DFT results

Compound	Case	Method	Remark	ETS − EIS, with the adsorbed reactant as initial state [eV]	Transition-state level on the energy profile, with the gas-phase reactant as zero [eV]
H2* dissociation to 2 H* on Mo(110) pre-covered with 8.9 Cl atoms/nm²	slab area 1.12 × 10⁻¹⁴ cm² per cell	r²SCAN+rVV10//rev-vdW-DF2	the same calculation in rev-vdW-DF2 missed its lab check on clean surfaces' barriers	0.45	0.40